DFT results

Formula  Space group  System  Functional  Remark  Result
electron-impact dissociative attachment of GeHCl₂ gas forming GeHCl and Cl⁻  -  -  PBE0-D3(BJ)//ωB97X-D3(BJ)  not checked against measurements  minimum energy thermochemically required for the reaction at 0 K -0.83 eV
overlayer of O atoms on the mixed Si/Ti termination of C54-type TiSi₂(131) (axes chosen so that a < b < c)  -  slab cell with a surface area of 1.11 nm²  rev-vdW-DF2  not checked against measurements  average formation energy per adsorbate at a coverage of 0.9 nm⁻², relative to gas-phase O₂ -4.33 eV; average formation energy per adsorbate at a coverage of 2.7 nm⁻², relative to gas-phase O₂ -4.28 eV; average formation energy per adsorbate at a coverage of 5.4 nm⁻², relative to gas-phase O₂ -4.08 eV
CsCl-type RuSi  Pm-3m, #221  J ⟂ [001] within the (110) surface plane, single crystal, Fuchs-Sondheimer-type diffuse surfaces with p = 0  r2SCAN + a Boltzmann size-effect model  not checked against measurements; its bulk resistivity comes from a calculation that missed its lab check  resistivity at 295 K for a film thickness of 5 nm 19.6 μΩ-cm; resistivity at 295 K for a film thickness of 10 nm 12.9 μΩ-cm; resistivity at 295 K for a film thickness of 20 nm 9.00 μΩ-cm
BH₂OC(CF₃)(CHC(CF₃)(O))* → hfac* + BH₂* on Ir(211)  -  hfac: hexafluoroacetylacetonate  harmonic transition-state theory on optB88-vdW//rev-vdW-DF2  the same calculation in rev-vdW-DF2 missed its lab check on barriers; a lower path, on which other bonds change too, may exist; the barrier may be far too high, as the path may not begin at the reactant's lowest pose; further bonds break past the saddle  common logarithm of the rate constant of the back reaction in s⁻¹ per site, at 300 °C and unit coverages 4.4; log10 of the reaction probability per gas-surface collision at 300 °C 0.0
addition reaction WOCl₄ + HI → W(OH)Cl₄I in the gas phase  -  -  transition-state theory with Eckart tunneling on CCSD(T)//ωB97X-D3(BJ)  not checked against measurements; may be far slower at low pressure; its basis overbinds saddles with such heavy atoms, so the barrier is probably too low  log10 of the bimolecular rate constant in cm³/(molecule·s) at 100 °C (high-pressure limit) -26.7; log10 of the bimolecular rate constant in cm³/(molecule·s) at 200 °C (high-pressure limit) -24.0; log10 of the bimolecular rate constant in cm³/(molecule·s) at 300 °C (high-pressure limit) -22.2; log10 of the bimolecular rate constant in cm³/(molecule·s) at 400 °C (high-pressure limit) -20.8
amorphous mixed oxide of indium, gallium and zinc in the atomic proportions 1:2:1  -  Ga atom (bonded to 4 O at 1.81 to 1.89 Å) (the highest in coupling of 3 such), pristine, quenched model 4  HSE06 on r2SCAN geometries  such values missed their lab check; a learned potential made the glass  NQCC C_Q for Ga-71 19.5 MHz
NH₂- and NH-terminated a-Si₃N₄ (rearranged structure)  -  one impact of a neutral 25 eV Ar atom, incident along the normal, on a line that passes 1.32 Å from N 3.1 Å below the top and 1.86 Å from N 2.8 Å below the top, slab at 0 K, depths below the host's highest atom, negative above it  r2SCAN molecular dynamics  one trajectory, not a mean; a learned potential made the glass  instantaneous penetration depth of the projectile at 35.3 fs 2.41 Å; instantaneous penetration depth of the projectile at 53.1 fs 2.43 Å; instantaneous penetration depth of the projectile at 82.7 fs 1.64 Å; instantaneous penetration depth of the projectile at 112.5 fs 0.78 Å; instantaneous penetration depth of the projectile at 143.8 fs -0.21 Å; instantaneous penetration depth of the projectile at 175 fs -1.27 Å
Cu substituting for Al at the (211) twin boundary in θ-CuAl2  -  substituting on the most compressed Al site, one antisite atom per 0.74 nm²  r2SCAN meta-GGA  not checked against measurements  segregation energy relative to a substitutional site in bulk CuAl₂ (negative = favorable segregation) -0.48 eV
alpha-quartz SiO₂  -  C_Si-N_O complex, charge 0, spin 1/2, about C1 symmetry, nucleus: O with 1 C at 1.39 Å and 1 Si at 1.64 Å, 2.26 Å from the atom with the most spin  r2SCAN on HSE06 geometries  in a test radical the isotropic part was over 25% off the all-electron value  isotropic hyperfine interaction with the oxygen-17 nucleus -32.7 MHz; ¹⁷O axial hyperfine parameter b with A∥ = a + 2b -11.1 MHz
an isolated pair of neutral Cr and Xe atoms  -  lowest electronic state found, head-on collision, by centre-of-mass energy  scalar-relativistic MP2  not checked against measurements  apsis of the collision at 1 eV 2.357 Å; apsis of the collision at 3 eV 2.078 Å; apsis of the collision at 30 eV 1.450 Å; apsis of the collision at 100 eV 1.139 Å; apsis of the collision at 300 eV 0.874 Å; apsis of the collision at 1000 eV 0.619 Å
methylated silica glass (SiCOH) with three Si atoms per methyl group (simulation cell Si₃₀C₁₀O₅₅H₃₀)  -  reaction Si-O + HCl → Si-Cl + H-O of one molecule with one Si-O bond, at one Si–O–Si linkage of 122°, 1.65 Å breaking bond selected for a low-energy saddle point, target Si bonded to 3 O and 1 C, leaving O to 2 Si  PBE0-D3(BJ) on r2SCAN+rVV10 geometries  not checked against measurements; the glass is a bond-switching model  energy of the unreacted molecule adjacent to the bond vs. the isolated molecule and guest-free glass -0.41 eV
gas-phase ligand exchange Ir(acac)(CO)2 + SiH3N(CH3)2 → Ir(N(CH3)2)(CO)2 + SiH3OC(CH3)(CHC(CH3)(O))  -  acac: acetylacetonate  ωB97X-D3(BJ)  -  length of the newly formed Ir–N bond in the first product 1.91 Å; BO_Mayer(Ir–N) of the new bond in product 1 1.10; charge on Ir in the first product from Hirshfeld population analysis 0.06 e